First-principles data

BCoRe (space group Pnma)
functional: r2SCAN meta-GGA
remark: not checked against measurements; the lattice has imaginary phonons at 295 K in one or more functionals
fraction of the Fermi surface area on open sheets: 38 %
contribution of closed electron sheets to the total Fermi surface area: 49 %
contribution of closed hole sheets to the total Fermi surface area: 13 %